DFT results

* amorphous indium zinc oxide with an atomic In:Zn ratio of 5:1, O atom (neighbours Zn at 2.07 Å (which has 5 O), In at 2.08 Å (5 O), In at 2.10 Å (6 O), In at 2.20 Å (6 O)), defect-free quenched configuration #1, spectral broadening 1 eV, measured ZnO peak used as the energy calibration standard: r2SCAN with half a core hole (remark: not checked against measurements; a learned potential made the glass) O K-edge σ_abs at peak 1 of 3 0.97 Mb, O K-edge XAS intensity at the top of peak 2 of 3 (as a cross section) 0.80 Mb, σ_abs at the 3rd of 3 O K-edge peaks 0.81 Mb
* am-InGaZnO4, O atom (neighbours Ga at 1.85 Å (which has 4 O), Ga at 1.98 Å (5 O), In at 2.25 Å (5 O); 2.39 Å from the defect) at an O vacancy (charge +2; the missing O was bonded to 2 Ga and 1 Zn; nearest metals Zn at 2.1 Å, Ga at 2.4 Å, Zn at 2.9 Å, Ga at 2.9 Å and In at 3.1 Å), smeared by 1 eV, energy axis anchored to the peak position measured for ZnO: r2SCAN with a full core hole (remark: not checked against measurements; a learned potential made the glass) O K-edge σ_abs at peak 1 of 3 1.12 Mb, O K-edge XAS intensity at the top of peak 2 of 3 (as a cross section) 0.79 Mb, σ_abs at the 3rd of 3 O K-edge peaks 0.44 Mb
* amorphous indium gallium zinc oxide with an atomic ratio of In:Ga:Zn = 5:1:6, O atom (of a hydroxyl; neighbours In at 2.23 Å (which has 6 O), In at 2.30 Å (6 O), In at 2.48 Å (6 O); H at 0.974 Å; 0.97 Å from the defect) at interstitial H (charge +1; as a hydroxyl; nearest metals In at 2.6 Å, Zn at 2.7 Å, In at 2.8 Å, In at 2.8 Å and Ga at 2.9 Å), smeared by 1 eV, energy axis anchored to the peak position measured for ZnO: LAK with a full core hole on r2SCAN geometries (remark: not checked against measurements; a learned potential made the glass) O K-edge σ_abs at peak 1 of 2 1.42 Mb, O K-edge XAS intensity at the top of peak 2 of 2 (as a cross section) 1.02 Mb
* amorphous indium gallium zinc oxide with an atomic ratio of In:Ga:Zn = 10:1:1, O atom (neighbours Ga at 1.86 Å (which has 4 O), In at 2.03 Å (5 O), In at 2.10 Å (6 O)), defect-free quenched configuration #7, spectral broadening 1 eV, measured ZnO peak used as the energy calibration standard: LAK with a full core hole on r2SCAN geometries (remark: not checked against measurements; a learned potential made the glass) O K-edge σ_abs at peak 1 of 2 0.77 Mb, O K-edge XAS intensity at the top of peak 2 of 2 (as a cross section) 1.07 Mb
* amorphous gallium zinc oxide with an atomic Ga:Zn ratio of 2:1, O atom (neighbours Ga at 1.84 Å (which has 4 O), Ga at 1.85 Å (5 O), Zn at 2.09 Å (4 O)), defect-free quenched configuration #4, spectral broadening 1 eV, measured ZnO peak used as the energy calibration standard: LAK with a full core hole on r2SCAN geometries (remark: not checked against measurements; a learned potential made the glass) O K-edge σ_abs at peak 1 of 3 1.06 Mb, O K-edge XAS intensity at the top of peak 2 of 3 (as a cross section) 0.70 Mb, σ_abs at the 3rd of 3 O K-edge peaks 0.46 Mb
* amorphous indium gallium zinc oxide with an atomic ratio of In:Ga:Zn = 1:4:1, O atom (neighbours Ga at 1.87 Å (which has 5 O), Ga at 2.10 Å (5 O), In at 2.18 Å (6 O)), defect-free quenched configuration #5, spectral broadening 1 eV, measured ZnO peak used as the energy calibration standard: r2SCAN with a full core hole (remark: not checked against measurements; a learned potential made the glass) O K-edge σ_abs at peak 1 of 3 0.99 Mb, O K-edge XAS intensity at the top of peak 2 of 3 (as a cross section) 0.81 Mb, σ_abs at the 3rd of 3 O K-edge peaks 0.98 Mb
* amorphous Ga-Zn oxide (Ga:Zn = 1:2), O atom (neighbours Ga at 1.91 Å (which has 4 O), Zn at 1.97 Å (4 O), Zn at 2.09 Å (4 O), Zn at 2.21 Å (4 O)), defect-free, quenched sample 5, 1 eV broadening, energy scale calibrated to ZnO's measured peak: LAK with a full core hole on r2SCAN geometries (remark: not checked against measurements; a learned potential made the glass) O K-edge σ_abs at peak 1 of 3 1.37 Mb, O K-edge XAS intensity at the top of peak 2 of 3 (as a cross section) 0.95 Mb, σ_abs at the 3rd of 3 O K-edge peaks 0.38 Mb
* amorphous indium gallium oxide with an atomic In:Ga ratio of 2:1, O atom (neighbours Ga at 1.82 Å (which has 5 O), Ga at 1.91 Å (6 O), In at 2.15 Å (6 O)), defect-free quenched configuration #3, spectral broadening 1 eV, measured ZnO peak used as the energy calibration standard: r2SCAN with a full core hole (remark: not checked against measurements; a learned potential made the glass) O K-edge σ_abs at peak 1 of 2 0.94 Mb, O K-edge XAS intensity at the top of peak 2 of 2 (as a cross section) 0.89 Mb
* amorphous In-Ga-Zn oxide (In:Ga:Zn = 1:1:2), O atom (neighbours Ga at 1.86 Å (which has 4 O), Zn at 2.07 Å (4 O), Zn at 2.19 Å (4 O), In at 2.20 Å (5 O); 2.89 Å from the defect) at an O vacancy (charge 0; the missing O was bonded to 1 In, 1 Ga and 2 Zn; nearest metals Zn at 1.8 Å, In at 1.9 Å, Zn at 1.9 Å, Ga at 2.5 Å and Zn at 3.4 Å), 1 eV broadening, energy scale calibrated to ZnO's measured peak: LAK with a full core hole on r2SCAN geometries (remark: not checked against measurements; a learned potential made the glass) O K-edge σ_abs at peak 1 of 2 1.28 Mb, O K-edge XAS intensity at the top of peak 2 of 2 (as a cross section) 1.02 Mb
* am-Ga2O3, O atom (neighbours Ga at 1.86 Å (which has 4 O), Ga at 1.87 Å (4 O), Ga at 1.90 Å (4 O)), defect-free quenched configuration #7, spectral broadening 1 eV, measured ZnO peak used as the energy calibration standard: r2SCAN with a full core hole (remark: not checked against measurements; a learned potential made the glass) O K-edge σ_abs at peak 1 of 3 1.19 Mb, O K-edge XAS intensity at the top of peak 2 of 3 (as a cross section) 1.17 Mb, σ_abs at the 3rd of 3 O K-edge peaks 0.37 Mb
* amorphous indium gallium oxide with an atomic In:Ga ratio of 1:5, mean spectrum of 8 random O atoms, defect-free quenched configuration #3, spectral broadening 1 eV, measured ZnO peak used as the energy calibration standard: LAK with a full core hole on r2SCAN geometries (remark: not checked against measurements; a learned potential made the glass) O K-edge σ_abs at peak 1 of 2 1.07 Mb, O K-edge XAS intensity at the top of peak 2 of 2 (as a cross section) 0.79 Mb
* amorphous indium gallium zinc oxide with an atomic ratio of In:Ga:Zn = 2:3:1, O atom (neighbours Ga at 1.84 Å (which has 5 O), Ga at 1.87 Å (4 O)), defect-free quenched configuration #5, spectral broadening 1 eV, measured ZnO peak used as the energy calibration standard: LAK with a full core hole on r2SCAN geometries (remark: not checked against measurements; a learned potential made the glass) O K-edge σ_abs at peak 1 of 3 1.39 Mb, O K-edge XAS intensity at the top of peak 2 of 3 (as a cross section) 0.64 Mb, σ_abs at the 3rd of 3 O K-edge peaks 0.41 Mb
* amorphous indium gallium zinc oxide with an atomic ratio of In:Ga:Zn = 2:1:3, O atom (neighbours Zn at 2.08 Å (which has 4 O), In at 2.11 Å (4 O), In at 2.11 Å (5 O), In at 2.35 Å (6 O); 1.98 Å from the defect) at an O vacancy (charge +2; the missing O was bonded to 2 In and 2 Zn; nearest metals Zn at 2.1 Å, In at 2.3 Å, In at 2.3 Å, Zn at 2.4 Å and Zn at 3.5 Å), smeared by 1 eV, energy axis anchored to the peak position measured for ZnO: r2SCAN with a full core hole (remark: not checked against measurements; a learned potential made the glass) O K-edge σ_abs at peak 1 of 4 0.92 Mb, O K-edge XAS intensity at the top of peak 2 of 4 (as a cross section) 0.74 Mb, σ_abs at the 3rd of 4 O K-edge peaks 0.61 Mb, cross section at the 4th of 4 maxima in the O K-edge XANES 0.51 Mb
* amorphous indium gallium zinc oxide with an atomic ratio of In:Ga:Zn = 3:2:1, O atom (neighbours Ga at 1.85 Å (which has 4 O), In at 2.05 Å (5 O), In at 2.12 Å (6 O)), defect-free quenched configuration #4, spectral broadening 1 eV, measured ZnO peak used as the energy calibration standard: r2SCAN with half a core hole (remark: not checked against measurements; a learned potential made the glass) O K-edge σ_abs at peak 1 of 3 0.78 Mb, O K-edge XAS intensity at the top of peak 2 of 3 (as a cross section) 0.92 Mb, σ_abs at the 3rd of 3 O K-edge peaks 1.07 Mb
* amorphous indium gallium oxide with an atomic In:Ga ratio of 1:2, O atom (neighbours Ga at 1.82 Å (which has 4 O), Ga at 1.87 Å (4 O), In at 2.14 Å (5 O)), defect-free quenched configuration #7, spectral broadening 1 eV, measured ZnO peak used as the energy calibration standard: r2SCAN with a full core hole (remark: not checked against measurements; a learned potential made the glass) O K-edge σ_abs at peak 1 of 4 0.97 Mb, O K-edge XAS intensity at the top of peak 2 of 4 (as a cross section) 1.08 Mb, σ_abs at the 3rd of 4 O K-edge peaks 0.95 Mb, cross section at the 4th of 4 maxima in the O K-edge XANES 0.63 Mb
* amorphous gallium zinc oxide with an atomic Ga:Zn ratio of 1:1, O atom (neighbours Zn at 1.89 Å (which has 4 O), Zn at 1.91 Å (4 O), Zn at 2.01 Å (4 O), Zn at 2.03 Å (4 O)), defect-free quenched configuration #3, spectral broadening 1 eV, measured ZnO peak used as the energy calibration standard: r2SCAN with a full core hole (remark: not checked against measurements; a learned potential made the glass) O K-edge σ_abs at peak 1 of 2 0.76 Mb, O K-edge XAS intensity at the top of peak 2 of 2 (as a cross section) 1.12 Mb
* amorphous indium zinc oxide with an atomic In:Zn ratio of 1:3, O atom (neighbours Zn at 1.90 Å (which has 4 O), Zn at 1.94 Å (4 O), In at 2.11 Å (5 O), Zn at 2.44 Å (5 O)), defect-free quenched configuration #7, spectral broadening 1 eV, measured ZnO peak used as the energy calibration standard: r2SCAN with a full core hole (remark: not checked against measurements; a learned potential made the glass) O K-edge σ_abs at peak 1 of 3 0.96 Mb, O K-edge XAS intensity at the top of peak 2 of 3 (as a cross section) 0.91 Mb, σ_abs at the 3rd of 3 O K-edge peaks 0.42 Mb
* amorphous In-Ga-Zn oxide (In:Ga:Zn = 3:1:2), O atom (neighbours Ga at 1.82 Å (which has 4 O), Zn at 1.91 Å (4 O), In at 2.13 Å (6 O)), defect-free, quenched sample 7, 1 eV broadening, energy scale calibrated to ZnO's measured peak: LAK with a full core hole on r2SCAN geometries (remark: not checked against measurements; a learned potential made the glass) O K-edge σ_abs at peak 1 of 2 0.82 Mb, O K-edge XAS intensity at the top of peak 2 of 2 (as a cross section) 1.12 Mb
* amorphous gallium zinc oxide with an atomic Ga:Zn ratio of 5:1, O atom (neighbours Ga at 1.84 Å (which has 4 O), Ga at 1.91 Å (5 O), Ga at 1.98 Å (5 O)), defect-free quenched configuration #5, spectral broadening 1 eV, measured ZnO peak used as the energy calibration standard: r2SCAN with a full core hole (remark: not checked against measurements; a learned potential made the glass) O K-edge σ_abs at peak 1 of 3 1.59 Mb, O K-edge XAS intensity at the top of peak 2 of 3 (as a cross section) 0.57 Mb, σ_abs at the 3rd of 3 O K-edge peaks 0.54 Mb
* amorphous In-Zn oxide (In:Zn = 1:1), mean spectrum of 8 random O atoms, defect-free, quenched sample 6, 1 eV broadening, energy scale calibrated to ZnO's measured peak: r2SCAN with a full core hole (remark: not checked against measurements; a learned potential made the glass) X-ray absorption cross section at the single peak of the oxygen K edge 1.04 Mb
* amorphous indium gallium zinc oxide with an atomic ratio of In:Ga:Zn = 4:2:3, O atom (of a hydroxyl; neighbours Ga at 2.11 Å (which has 6 O), In at 2.18 Å (6 O), In at 2.51 Å (6 O); H at 1.008 Å; 1.01 Å from the defect) at interstitial H (charge +1; as a hydroxyl; nearest metals Ga at 2.5 Å, In at 2.5 Å, In at 2.6 Å, Ga at 2.7 Å and In at 2.8 Å), smeared by 1 eV, energy axis anchored to the peak position measured for ZnO: r2SCAN with a full core hole (remark: not checked against measurements; a learned potential made the glass) O K-edge σ_abs at peak 1 of 2 0.66 Mb, O K-edge XAS intensity at the top of peak 2 of 2 (as a cross section) 1.54 Mb
* amorphous indium zinc oxide with an atomic In:Zn ratio of 1:5, O atom (neighbours Zn at 1.96 Å (which has 4 O), Zn at 1.97 Å (4 O), Zn at 2.08 Å (4 O), Zn at 2.18 Å (3 O); 2.72 Å from the defect) at an O vacancy (charge 0; the missing O was bonded to 4 Zn; nearest metals Zn at 1.4 Å, Zn at 1.7 Å, Zn at 2.1 Å, Zn at 2.5 Å and Zn at 3.6 Å), smeared by 1 eV, energy axis anchored to the peak position measured for ZnO: r2SCAN with a full core hole (remark: not checked against measurements; a learned potential made the glass) O K-edge σ_abs at peak 1 of 2 1.21 Mb, O K-edge XAS intensity at the top of peak 2 of 2 (as a cross section) 0.52 Mb
* am-In2O3, O atom (neighbours In at 2.03 Å (which has 5 O), In at 2.05 Å (5 O), In at 2.09 Å (6 O)), defect-free quenched configuration #5, spectral broadening 1 eV, measured ZnO peak used as the energy calibration standard: r2SCAN with a full core hole (remark: not checked against measurements; a learned potential made the glass) O K-edge σ_abs at peak 1 of 3 0.91 Mb, O K-edge XAS intensity at the top of peak 2 of 3 (as a cross section) 0.78 Mb, σ_abs at the 3rd of 3 O K-edge peaks 0.74 Mb
* amorphous indium gallium zinc oxide with an atomic ratio of In:Ga:Zn = 4:1:1, O atom (neighbours In at 2.19 Å (which has 6 O), In at 2.20 Å (6 O), In at 2.24 Å (6 O), In at 2.36 Å (6 O), In at 2.46 Å (6 O)), defect-free quenched configuration #6, spectral broadening 1 eV, measured ZnO peak used as the energy calibration standard: LAK with a full core hole on r2SCAN geometries (remark: not checked against measurements; a learned potential made the glass) O K-edge σ_abs at peak 1 of 2 1.27 Mb, O K-edge XAS intensity at the top of peak 2 of 2 (as a cross section) 1.06 Mb
* amorphous In-Zn oxide (In:Zn = 2:1), O atom (neighbours Zn at 2.04 Å (which has 4 O), In at 2.11 Å (5 O), In at 2.20 Å (6 O), In at 2.57 Å (6 O)), defect-free, quenched sample 2, 1 eV broadening, energy scale calibrated to ZnO's measured peak: r2SCAN with half a core hole (remark: not checked against measurements; a learned potential made the glass) O K-edge σ_abs at peak 1 of 2 1.12 Mb, O K-edge XAS intensity at the top of peak 2 of 2 (as a cross section) 1.17 Mb
* amorphous indium zinc oxide with an atomic In:Zn ratio of 1:2, O atom (neighbours Zn at 2.04 Å (which has 4 O), In at 2.11 Å (5 O), In at 2.19 Å (5 O), In at 2.33 Å (6 O)), defect-free quenched configuration #2, spectral broadening 1 eV, measured ZnO peak used as the energy calibration standard: r2SCAN with a full core hole (remark: not checked against measurements; a learned potential made the glass) O K-edge σ_abs at peak 1 of 2 1.01 Mb, O K-edge XAS intensity at the top of peak 2 of 2 (as a cross section) 0.74 Mb
* amorphous indium gallium zinc oxide with an atomic ratio of In:Ga:Zn = 1:2:1, O atom (neighbours Zn at 1.99 Å (which has 4 O), In at 2.16 Å (6 O), Ga at 2.18 Å (5 O), In at 2.23 Å (6 O)), defect-free quenched configuration #5, spectral broadening 1 eV, measured ZnO peak used as the energy calibration standard: r2SCAN with half a core hole (remark: not checked against measurements; a learned potential made the glass) O K-edge σ_abs at peak 1 of 3 1.12 Mb, O K-edge XAS intensity at the top of peak 2 of 3 (as a cross section) 0.93 Mb, σ_abs at the 3rd of 3 O K-edge peaks 0.96 Mb
* amorphous In-Ga oxide (In:Ga = 1:1), O atom (neighbours Ga at 1.90 Å (which has 5 O), In at 2.13 Å (5 O), In at 2.14 Å (6 O), In at 2.38 Å (7 O)), defect-free, quenched sample 8, 1 eV broadening, energy scale calibrated to ZnO's measured peak: r2SCAN with half a core hole (remark: not checked against measurements; a learned potential made the glass) O K-edge σ_abs at peak 1 of 2 1.15 Mb, O K-edge XAS intensity at the top of peak 2 of 2 (as a cross section) 1.03 Mb
* amorphous indium gallium zinc oxide with an atomic ratio of In:Ga:Zn = 1:1:4, O atom (neighbours Zn at 2.00 Å (which has 4 O), Zn at 2.00 Å (5 O), In at 2.08 Å (5 O), Ga at 2.15 Å (5 O)), defect-free quenched configuration #6, spectral broadening 1 eV, measured ZnO peak used as the energy calibration standard: r2SCAN with half a core hole (remark: not checked against measurements; a learned potential made the glass) O K-edge σ_abs at peak 1 of 3 1.03 Mb, O K-edge XAS intensity at the top of peak 2 of 3 (as a cross section) 0.76 Mb, σ_abs at the 3rd of 3 O K-edge peaks 0.53 Mb
* amorphous indium gallium zinc oxide with an atomic ratio of In:Ga:Zn = 1:3:2, O atom (neighbours Ga at 1.91 Å (which has 4 O), Ga at 1.94 Å (5 O), Zn at 2.01 Å (4 O)), defect-free quenched configuration #8, spectral broadening 1 eV, measured ZnO peak used as the energy calibration standard: LAK with a full core hole on r2SCAN geometries (remark: not checked against measurements; a learned potential made the glass) O K-edge σ_abs at peak 1 of 4 1.11 Mb, O K-edge XAS intensity at the top of peak 2 of 4 (as a cross section) 0.80 Mb, σ_abs at the 3rd of 4 O K-edge peaks 0.66 Mb, cross section at the 4th of 4 maxima in the O K-edge XANES 0.33 Mb
* amorphous In-Ga-Zn oxide (In:Ga:Zn = 2:1:2), O atom (neighbours Ga at 1.84 Å (which has 4 O), Ga at 1.85 Å (4 O), Zn at 1.98 Å (4 O)), defect-free, quenched sample 7, 1 eV broadening, energy scale calibrated to ZnO's measured peak: r2SCAN with a full core hole (remark: not checked against measurements; a learned potential made the glass) X-ray absorption cross section at the single peak of the oxygen K edge 1.45 Mb